Crystal	Symmetry	Method	Remark	Highest optical phonon frequency at Γ [cm^-1]
In3AlP3As	Amm2	PBEsol	without LO-TO splitting	397